compound  space group  method  remark  energy of mixing ΔE_mix (reference states: ScInAlN3 and ScYAlN3, both in space group Cc) [meV per atom]
Sc2YInAl2N6  P1  HSE06  doubtful: it includes the strain energy of another functional's geometry  5.365